r²SCAN predicts that intermetallic NiRh5Pt4 in #123 has an elastic constant (C11) of 423 GPa, an elastic constant (C12) of 160 GPa, an elastic constant (C13) of 202 GPa, an elastic constant (C33) of 338 GPa, an elastic constant (C44) of 140 GPa and an elastic constant (C66) of 96.5 GPa.
r2SCAN+rVV10 gives Bi2La4N2S in #12 an electrons per atom (filled shells, La 5d) of 1.6, a band centre from the Fermi level (filled shells, La 5d) of -2.84 eV, an electrons per atom (filled shells, La 4f) of 0.2, a band centre from the Fermi level (filled shells, La 4f) of -2.12 eV, an electrons per atom (filled shells, Bi 6s) of 1.7 and a band centre from the Fermi level (filled shells, Bi 6s) of -10.52 eV.
r²SCAN gives silver titanium oxide (AgTiO3) in #2 an elastic constant (C24) of 19.2 GPa, an elastic constant (C25) of 2.7 GPa, an elastic constant (C26) of -33.7 GPa, an elastic constant (C34) of 25.1 GPa, an elastic constant (C35) of -19.4 GPa and an elastic constant (C36) of -0.5 GPa.
r²SCAN predicts that strontium calcium niobium oxide (Sr2CaNbO6) in #12 has an electrons per atom (filled shells, Nb 4d) of 2.5, a band centre from the Fermi level (filled shells, Nb 4d) of -3.16 eV, an electrons per atom (filled shells, O 2p) of 5.1 and a band centre from the Fermi level (filled shells, O 2p) of -1.57 eV.
HSE predicts that lead indium bromide (PbIn2Br4) in #12 has a calculated band gap of 1.36 eV.
r2SCAN+U+rVV10 gives potassium calcium chromium chloride (KCaCrCl6) in #163 an electron density of states mass of 18 m_e, an effective density of conduction states at 300 K of 1.9e+21 per cm³, a distance to the next conduction band of its spin of 0.00 eV, a distance to the conduction bottom of the other spin of 1.31 eV, a hole mass of 8.3 m_e and a hole density of states mass of 9.0 m_e.
r2SCAN+U predicts that iron titanium oxide (FeTiO3) in #9 has a Neel temperature of 53 K, a mean field temperature of 85 K, a Curie Weiss temperature of -95 K, a magnon bandwidth of 12 meV, a fastest magnon speed of 4.5 km/s and a slowest magnon speed of 1.8 km/s. When FeTiO3 (ilmenite, R-3) is measured, the Néel temperature is 55 K and the Curie-Weiss temperature is 17 K.
r²SCAN gives potassium barium rhodium hydride (KBa2RhH8) in #164 an electrons per atom (filled shells, H 1s) of 1.4 and a band centre from the valence band top (filled shells, H 1s) of -2.77 eV.
r²SCAN gives CrK2PN4 in #82 a states at the Fermi level per eV per atom of its element (Cr 3d) of 0.28, a states at the Fermi level per eV per atom of its element (P 3p) of 0.013 and a states at the Fermi level per eV per atom of its element (N 2p) of 0.063.
r2SCAN+rVV10 predicts that CaLa2InO in P4/mmm has a resistivity times mean free path along worst axis of 34.6 ×10⁻¹⁶ Ω m².
r²SCAN gives GeV4Te4S4 in #216 a quadrupole coupling size (S) of 5.80 MHz and a highest NQR line (S) of 2.91 MHz.
r²SCAN gives calcium actinium tin nitride (CaAcSnN3) in #59 an electrons per atom (filled shells, Sn 5p) of 1.3, a band centre from the valence band top (filled shells, Sn 5p) of -3.38 eV, an electrons per atom (filled shells, N 2p) of 4.2 and a band centre from the valence band top (filled shells, N 2p) of -1.93 eV.
r²SCAN predicts that Ag2TeO4 in #15 has a mean electron mass of 0.35 m_e.
r²SCAN predicts that intermetallic Nb2CoRh in #123 (remark: metallic, and in good metals electrons carry most of the heat) has a bulk over shear modulus of 3.27, a longitudinal sound speed of 5.47 km/s, a transverse sound speed of 2.55 km/s, a mean sound speed of 2.87 km/s, a Debye temperature of 346 K and a minimum lattice thermal conductivity of 0.97 W/(m K).
r2SCAN+rVV10 gives C14H12CoN4 in #15 an energy above hull of 210 meV/atom, a cohesive energy of 5.14 eV/atom and a density of 1.46 g/cm³.
r2SCAN+rVV10 predicts that thallium cadmium neptunium chloride (Tl2CdNpCl8) in #10 has a hole mass (at 2° from the normal to the ab plane) of 1.5 m_e, a hole mass (along b) of 2.0 m_e and a hole mass (at 2° from a) of 5.5 m_e.